r²SCAN on r²SCAN+rVV10 geometries run on bare Ru(0001), surface Ru atom (bonded to 9 Ru, and to 2 O of the adsorbate; 0.1 Å above the adsorbate-free surface's top heavy atom; one of 2 alike) beside reacted O3 (split into 3 × O (on Ru)), coverage 0.99 per nm² (remark: other products may be lower) finished: initial-state Bader charge of Ru (no core hole) = 0.43 e, final-state partial charge on Ru from Bader analysis, including the charge of the core hole = 0.11 e
r²SCAN run on W [Pm3̄n], Ruᵢ finished: net Bader charge of ruthenium = -1.07 e, local magnetic moment on Ru = 0.0 Bohr magnetons, defect relaxation volume = 21.4 Å³, minimum Ru-W distance = 2.32 Å
r²SCAN on r²SCAN+rVV10 geometries run on clean RuAl(110), surface Ru atom (bonded to 6 Al and 4 Ru, and to Si and I of the adsorbate; 0.2 Å above the adsorbate-free surface's top heavy atom) beside reacted SiH2I2 (split into SiH (on Ru), H (on Ru), I (on Ru) and I (on Al and Ru)), adsorbed at an areal density of 1.00/nm² (remark: other products may be lower) finished: initial-state Bader charge of Ru (no core hole) = -1.75 e, final-state partial charge on Ru from Bader analysis, including the charge of the core hole = -1.59 e